Simulation summary

1. YScO2Se (space group P21/m), Mg on Y's site: r2SCAN with HSE06 band edges (remark: further charges may be stable) PL FWHM (300 K, electron capture, initial charge 0) 0.45 eV
2. rutile (titanium dioxide), Mg interstitial defect (Mg_i): HSE06 (remark: further charges may be stable) FWHM at room temperature of the luminescence from hole capture by a centre of charge +1 0.65 eV